Computed values

| Crystal | Symmetry | Functional | Remark | ΔH_f [eV/atom] |
|---|---|---|---|---|
| CrRh | Pmma | HSE | doubtful: it includes the strain energy of another functional's geometry | 0.53 |
| Hf2MoS2SnTe6 | P2/m | TM | doubtful: it includes the strain energy of another functional's geometry | -0.60 |
| AlAuSc2 | P4/mmm | vdW-DF3-opt1 | - | -0.66 |
| Na2Nb2Se3Te | P3m1 | HSE | - | -1.06 |